Calculated properties

AuCa<sub>2</sub>Rh<sub>4</sub>Sb<sub>3</sub> (P-4m2) / r²SCAN / reflectivity at 450 nm 49 % / reflectivity at 550 nm 50 % / reflectivity at 633 nm 52 % / reflectivity at 650 nm 53 %
Ag<sub>2</sub>Mg<sub>2</sub>Zn<sub>3</sub> (C2/m) / r²SCAN / reflectivity at 450 nm 70 % / reflectivity at 550 nm 70 % / reflectivity at 633 nm 74 % / reflectivity at 650 nm 74 %
CdGa<sub>2</sub>Li<sub>8</sub> (R-3m) / r²SCAN / reflectivity at 450 nm 22 % / reflectivity at 550 nm 83 % / reflectivity at 633 nm 85 % / reflectivity at 650 nm 85 %
GeHfRh<sub>2</sub> (I4/mmm) / r²SCAN / reflectivity at 450 nm 54 % / reflectivity at 550 nm 54 % / reflectivity at 633 nm 55 % / reflectivity at 650 nm 55 %